LDA run on Cu2TeBr2 (Pmmm) finished: heat of formation = -0.22 eV per atom